First-principles data

Al_Hf in a stack of (010)-oriented m-HfO₂ between (001)-oriented TiN electrodes, site in the monoclinic-phase HfO₂ film with 6 O bonds, 5.7 Å from the electrode's outermost plane at interface 1, 9.4×10¹³ cm⁻² | DFT (r2SCAN) (remark: one site in one model; includes another atom's leaving its site) | electron transfer to the electrode from the defect (QTAIM/Bader), number of electrons: -0.52 | Bader partial charge of Al: 2.58 e | minimum bond length at the Al atom (Al–O bond): 1.82 Å
O vacancy in a stack of amorphous HfO₂ sandwiched between TaN(001) electrodes, in a-HfO₂, 3.8 Å from the outermost atomic plane of the electrode at interface 1, coordinated by 3 Hf, 8.0×10¹³ cm⁻² | LAK (remark: one site in one model) | electron transfer to the electrode from the defect (QTAIM/Bader), number of electrons: 0.01